DFT results

PdV₂Ti₂ (I4/mmm, No. 139) | r²SCAN | hyperbolic bandwidth: 0.00 eV | average interband ε₂ between 800 and 2500 nm: 58
Ca2ScPd4Ga3 (P-4m2) | r²SCAN | hyperbolic bandwidth: 0.00 eV | average interband ε₂ between 800 and 2500 nm: 44
AgGe4Te5 (I4/mmm) | r2SCAN+rVV10 | hyperbolic bandwidth: 0.00 eV | average interband ε₂ between 800 and 2500 nm: 58
ScMgGa3 (Cmcm) | r²SCAN | hyperbolic bandwidth: 0.05 eV | average interband ε₂ between 800 and 2500 nm: 48
PdNiMg₂Ge₂ (Ibam, No. 72) | r²SCAN | hyperbolic bandwidth: 0.00 eV | average interband ε₂ between 800 and 2500 nm: 27
La3Au2Al7 (R-3m) | r²SCAN | hyperbolic bandwidth: 0.00 eV | average interband ε₂ between 800 and 2500 nm: 41
Ga₂RhY₈ (C2/m, No. 12) | r²SCAN | hyperbolic bandwidth: 0.00 eV | average interband ε₂ between 800 and 2500 nm: 36
Au₃Mg₂Y₃ (P6₃/mcm, No. 193) | r²SCAN | hyperbolic bandwidth: 0.00 eV | average interband ε₂ between 800 and 2500 nm: 35
InGa5As4 (R3m) | r2SCAN+rVV10 | hyperbolic bandwidth: 0.44 eV | average interband ε₂ between 800 and 2500 nm: 4.0
CuZnSe2 (R3m) | r²SCAN | hyperbolic bandwidth: 0.00 eV | average interband ε₂ between 800 and 2500 nm: 12
In₂Zn₁₅Sr₂ (R-3m, No. 166) | r²SCAN | hyperbolic bandwidth: 0.00 eV | average interband ε₂ between 800 and 2500 nm: 67
Zn₂Cu₂Ba (C2/c, No. 15) | r²SCAN | hyperbolic bandwidth: 0.00 eV | average interband ε₂ between 800 and 2500 nm: 39